First-principles data

With DD-PBE0 on HSE06 geometries, we obtain for the Ga_Zn-Zn_Ga associate in monoclinic InGaZnO₄ [#10] (Ga and Zn ordered in rows, charge +1, spin 1/2, about C1 symmetry, nucleus: Ga with 5 O at 1.88 to 2.01 Å, 1.95 Å from the atom with the most spin) (remark: the isotropic part lacks core polarization) a ⁶⁹Ga isotropic hyperfine coupling of -68.6 MHz and a b(⁶⁹Ga) (axial hf term, A∥ = a + 2b) of -1.16 MHz.
With r2SCAN on HSE06 geometries, we obtain for the V_Ga-Hᵢ associate in GaN (charge +1, spin 3/2, about Cs symmetry, nucleus: Ga with 4 N at 1.93 to 1.95 Å, 1.95 Å from the atom with the most spin, mean of 2 alike) (remark: a state with opposed spins is lower; the ground state is unsure; the isotropic part lacks core polarization; in a test radical the isotropic part was over 25% off the all-electron value) a ⁶⁹Ga isotropic hyperfine coupling of -34.7 MHz and a b(⁶⁹Ga) (axial hf term, A∥ = a + 2b) of 0.98 MHz.
Calculations on the Oᵢ defect in monoclinic Ga₂O₃ (charge -1, spin 1/2, about Ci symmetry, nucleus: Ga with 4 O at 1.81 to 1.86 Å, 6.06 Å from the atom with the most spin, mean of 2 alike) with PBEsol on HSE06 geometries (remark: this charge is never the stable one; the isotropic part lacks core polarization) yield a ⁶⁹Ga isotropic hyperfine coupling of 10.2 MHz and a b(⁶⁹Ga) (axial hf term, A∥ = a + 2b) of 0.90 MHz.
With HSE, we obtain for the V_As defect in GaAs (charge +2, spin 1/2, about C3v symmetry, nucleus: Ga with 3 As at 2.41 to 2.42 Å, with the most spin, mean of 3 alike) (remark: this charge is never the stable one; the isotropic part lacks core polarization) a ⁶⁹Ga isotropic hyperfine coupling of 103 MHz and a b(⁶⁹Ga) (axial hf term, A∥ = a + 2b) of 31.6 MHz.
With r2SCAN on HSE06 geometries, we obtain for interstitial Ga in zinc-blende GaP [F-43m] (charge 0, spin 1/2, about Cs symmetry, nucleus: Ga with 3 P at 2.30 to 2.43 Å and 1 Ga at 2.67 Å, part of the defect and with the most spin) (remark: this charge is never the stable one; the state is in doubt; the isotropic part lacks core polarization; in a test radical the isotropic part was over 25% off the all-electron value) a ⁶⁹Ga isotropic hyperfine coupling of 1667 MHz and a b(⁶⁹Ga) (axial hf term, A∥ = a + 2b) of 80.9 MHz.